Calculations on a Cl atom (bonded to Al, and to Zr of the surface) of intact adsorbed AlCl3 on ZrO₂(-111) (monoclinic, hydroxylated, bridging OH at 4.5 nm⁻²) (θ = 0.75 nm⁻²) with r²SCAN+rVV10 (remark: a bond of the surface opens) yield a r(Cl-Al) of 2.25 Å, a Cl–Zr bond length to the surface of 2.70 Å and a z coordinate relative to the highest non-hydrogen atom of the slab without adsorbate of 1.1 Å.